1. gas-phase dissociative ionization e⁻ + MoOCl(OMe) → MoO(OMe) + Cl⁺ + 2 e⁻: B2GP-PLYP-D3(BJ)//ωB97X-D3(BJ) (remark: not checked against measurements) Eth (thermochemical, 0 K) 17.24 eV
2. electron-attachment-induced cleavage of vapor-phase InF₂Cl into neutral InF₂ and the atomic chlorine anion: CCSD(T)//ωB97X-D3(BJ) (remark: not checked against measurements) Eth (thermochemical, 0 K) 0.10 eV
3. the gas-phase dissociative ionization e⁻ + AlMe2(hfac) → AlMe2 + hfac⁺ (rearranged) + 2 e⁻, hfac: hexafluoroacetylacetonato: ωB97M-V//ωB97X-D3(BJ) (remark: not checked against measurements) Eth (thermochemical, 0 K) 16.05 eV
4. gas-phase ion-pair formation e⁻ + SiHMeCl2 → SiHMeCl⁺ + Cl⁻ + e⁻: B2GP-PLYP-D3(BJ)//ωB97X-D3(BJ) (remark: not checked against measurements) Eth (thermochemical, 0 K) 8.46 eV
5. dissociative electron capture by TaCl₄(OAc) in the gas phase giving TaCl₄ + OAc⁻: PBE0-D3(BJ)//ωB97X-D3(BJ) (remark: not checked against measurements) Eth (thermochemical, 0 K) 1.11 eV
6. the gas-phase dissociative electron attachment e⁻ + NiO(OH) → NiO + OH⁻: r²SCAN-D4//ωB97X-D3(BJ) (remark: not checked against measurements) Eth (thermochemical, 0 K) 1.92 eV
7. dissociative electron capture by Al(NCO)₃ in the gas phase giving Al(NCO)₂ + NCO⁻: r²SCAN-D4//ωB97X-D3(BJ) (remark: not checked against measurements) Eth (thermochemical, 0 K) 1.76 eV
8. gas-phase dissociative electron attachment e⁻ + SnMe2F2 → SnMeF2 + CH3⁻: r²SCAN-D4//ωB97X-D3(BJ) (remark: not checked against measurements) Eth (thermochemical, 0 K) 2.77 eV